First-principles data

| Compound | Space group | System | Theory | Remark | Result |
|---|---|---|---|---|---|
| baddeleyite-type hafnium(IV) oxide | - | complex formed by a tungsten dopant on a hafnium site and hydrogen at an interstitial site, charge +1, spin 1, about C1 symmetry, nucleus: O with 1 H at 0.98 Å, 1 W at 2.15 Å and 2 Hf at 2.20 to 2.25 Å, 2.15 Å from the atom with the most spin | DD-PBE0 on HSE06 geometries | - | isotropic ¹⁷O hyperfine constant A_iso 3.67 MHz; anisotropic ¹⁷O hyperfine coupling constant b (A∥ = a + 2b) 0.96 MHz; eQV_zz/h at the ¹⁷O nucleus -5.95 MHz; integrated spin magnetization in the atom's Voronoi volume 0.042 electrons |
| theta-aluminum(III) oxide | - | complex formed by hydrogen at an interstitial site and hydrogen at an interstitial site, charge -1, spin 1/2, about C1 symmetry, nucleus: O with 3 Al at 1.76 to 1.86 Å, 2.34 Å from the atom with the most spin | r2SCAN on HSE06 geometries | this charge is never the stable one; in a test radical the isotropic part was over 25% off the all-electron value | isotropic ¹⁷O hyperfine constant A_iso -33.4 MHz; anisotropic ¹⁷O hyperfine coupling constant b (A∥ = a + 2b) -7.62 MHz |
| β-Ga2O3 | C2/m | Ca on Ga's site next to Li on Ga's site, charge -2, spin 1/2, on the Ga site with 4 O at a mean 1.84 Å and the Ga site with 6 O at a mean 2.00 Å, about C1 symmetry, nucleus: O with 3 Ga at 1.84 to 1.96 Å, 2.76 Å from the atom with the most spin | HSE06 | - | isotropic ¹⁷O hyperfine constant A_iso -3.81 MHz; anisotropic ¹⁷O hyperfine coupling constant b (A∥ = a + 2b) -3.39 MHz; eQV_zz/h at the ¹⁷O nucleus 7.01 MHz; electric field gradient asymmetry parameter 0.08; integrated spin magnetization in the atom's Voronoi volume 0.016 electrons; s-projected spin magnetization within the atom's PAW sphere 0.001 electrons |
| baddeleyite (zirconium(IV) oxide) | - | complex formed by a germanium dopant on a zirconium site and a vacant oxygen site, charge +1, spin 1/2, on the O site with 3 Zr at a mean 2.09 Å, about C1 symmetry, nucleus: O with 1 Ge at 2.09 Å and 3 Zr at 2.15 to 2.29 Å, 2.09 Å from the atom with the most spin | r2SCAN on HSE06 geometries | this charge is never the stable one; in a test radical the isotropic part was over 25% off the all-electron value | isotropic ¹⁷O hyperfine constant A_iso -77.2 MHz; anisotropic ¹⁷O hyperfine coupling constant b (A∥ = a + 2b) -15.8 MHz |